DFT results

Within harmonic transition-state theory on rev-vdW-DF2, AlFI$_{2}$(ads) → AlI$_{2}$(ads) + F(ads) on Al-terminated D023-ZrAl$_{3}$(110) (remark: this method missed its lab check on barriers) is found to have a log10 of the forward rate constant in s⁻¹ at 200 °C of 8.3, a log10 of the forward rate constant in s⁻¹ at 300 °C of 9.1, a log10 of the forward rate constant in s⁻¹ at 400 °C of 9.7, a log10 of the reverse reaction rate per site in s⁻¹ at unit coverages and 300 °C of 10.4 and a log10 γ at 300 °C, γ = reaction probability per gas-surface collision of 0.0.

Zn$_\text{Ga}$ in ZB GaAs (minimum-energy configuration at every charge state) was studied in HSE06, where its one third of the trace of the isotropic elastic dipole tensor, Tr(P)/3, in the -1 charge state with the Fermi energy at the valence-band edge (positive if the defect expands the lattice) equals -0.2 eV.

Within r²SCAN+rVV10//rev-vdW-DF2, Al(CH3CH(CH2)CH3)2(dmap) adsorbed on Al/Cu-terminated η2-CuAl(001) (axes b < c < a) (dmap: 1-dimethylamino-2-propoxide) (remark: the same calculation in rev-vdW-DF2 missed its lab check on binding energies) is found to have a harmonic ΔG$_{ads}$ at 200 °C, 10 Pa of -0.96 eV, a harmonic ΔG$_{ads}$ at 300 °C, 10 Pa of -0.64 eV and a harmonic ΔG$_{ads}$ at 400 °C, 10 Pa of -0.33 eV.

Within r²SCAN+rVV10, a C atom (in C4H10Al; bonded to 2 H, C and Al, and to Ga of the surface) of reacted AlEt3 (split into C4H10Al (on Ga and O) and C2H5 (on Ga)) on pristine β-Ga$_{2}$O$_{3}$(010) (coverage 0.73 × 10¹⁴ cm⁻²) (remark: the surface is metastable, as it has a lower form; other products may be lower) is found to have a shortest C–H bond length of 1.10 Å, a d$_{max}$(C–H) of 1.11 Å, a C-C bond distance of 1.54 Å, a bond distance R(C–Al) of 2.15 Å, a C(adsorbate)-Ga(surface) bond distance of 2.13 Å and a height above the topmost non-hydrogen atom of the adsorbate-free surface of 1.8 Å.

Within r²SCAN+rVV10, the band of the antisymmetric C-H stretch of CH2 bonded to C and N (2 modes per cell) at the reacting site after the step O-SiMe3* + SiH2(NEt2)2 → O-SiH2(NEt2)* + SiMe3(NEt2) (earlier: SiMe3(NMe2) binds at O-H and loses NMe2 as HNMe2) on OH-terminated α-cristobalite SiO$_{2}$(101) with 4.9 single Si-OH groups per nm² (cell covering 1.6 square nanometres) (remark: such values missed their lab check in r2SCAN+rVV10; the product may have lower forms) is found to have a min. harmonic freq. in the band of 3056 1/cm and a harmonic frequency ω of the band's highest-frequency mode of 3067 1/cm.

Within r²SCAN ΔSCF on r²SCAN+rVV10 geometries, a C atom (in C8H24N4Ta; bonded to 3 H and N; one of 8 alike) of the adsorbed product of the step O-H* + Ta(NMe2)5 → O-Ta(NMe2)4* + HNMe2 on hydroxyl-terminated monoclinic HfO$_{2}$ ($\bar{1}$11) (terminal OH: 2.3 nm⁻², bridging OH: 2.3 nm⁻², H$_{2}$O: 2.3 nm⁻²) (coverage 0.76 × 10¹⁴ cm⁻²) (remark: not checked against measurements; the product may have lower forms) is found to have a C 1s XPS binding-energy shift relative to C bonded to 3 H and N in gas-phase pentakis(dimethylamino)tantalum of -0.64 eV, an initial-state part of the C 1s shift (relative to C bonded to 3 H and N in gaseous Ta(NMe2)5) of 0.34 eV and a final-state (screening) part of the C 1s shift (relative to C bonded to 3 H and N in gaseous Ta(NMe2)5) of -0.98 eV.

Within PBE0-D3(BJ)//ωB97X-D3(BJ), the pre-reaction complex of the gas-phase ligand exchange TaF$_{5}$ + SiCl(CH$_{3}$)$_{3}$ → TaClF$_{4}$ + SiF(CH$_{3}$)$_{3}$ (singlet state) (remark: not checked against measurements) is found to have a relative enthalpy at 298 K (vs. separated reactants) of -46.2 kJ/mol.

An isolated 0.64 nm thick (110) slab of cubic AuAl$_{2}$ (space group Fm$\bar{3}$m, #225) (3-layer slab at 300 K, current in the [001] direction) was studied in RPBE on rescaled r²SCAN geometries (remark: not checked against measurements), where its width-normalized ballistic conductance at ΔE$_{F}$ = -0.2 eV equals 6.69 G₀/nm, its width-normalized ballistic conductance at ΔE$_{F}$ = -0.1 eV equals 6.66 G₀/nm, its width-normalized ballistic conductance at ΔE$_{F}$ = +0.1 eV equals 6.10 G₀/nm and its width-normalized ballistic conductance at ΔE$_{F}$ = +0.2 eV equals 5.80 G₀/nm.

Within DD-r²SCAN, the Bi$_\text{Ge}$-As$_\text{Ge}$ complex in α-Ge (N↑ − N↓ equivalent to 1 μB at q = +1 and 0 μB at q = 0) (remark: one charge is never the lowest (negative U); it has rearranged away from the named sites; one vibration describes it poorly; such values missed their lab check) is found to have an effective phonon energy ħΩ in charge state +1, along the +1/0 configuration coordinate of 10 meV and an effective phonon energy ħΩ in charge state 0, along the +1/0 configuration coordinate of 12 meV.

Within r²SCAN, vacancy-mediated migration of scandium in hexagonal VN (space group P$\bar{6}$m2, #187) (substituting for V, as a complex with a vacant V site) (remark: this method missed its lab check; a structure wasn't relaxed in its final electronic state) is found to have an E$_{a}$ for diffusion at constant c$_{v}$ of 1.76 eV.

The band of the skeletal bend at N bonded to two C and two Ru (mixed with the antisymmetric Ru-N stretch of N bonded to two C and two Ru; the 2nd highest in wavenumber of 3 such; one mode per cell) at the reacting site before the step NMe2* → NMe* + CH3* (earlier: NMe2 is adsorbed alone) on clean Ru(0001) (cell covering 1.0 square nanometres) was studied in r²SCAN+rVV10 (remark: not checked against measurements), where its IR intensity per cell with the field normal to the surface equals 0.0 km/mol.

Within PBEsol ΔSCF on r²SCAN geometries, the N$_\text{O}$-F$_\text{O}$ complex in cubic Sc$_{2}$O$_{3}$ (space group Ia$\bar{3}$, #206) (charge 0, atom: N with 4 Sc at 2.03 to 2.10 Å, part of the defect) (remark: such values missed their lab check) is found to have a N 1s core-level shift with respect to N_O in the -1 charge state of 0.33 eV.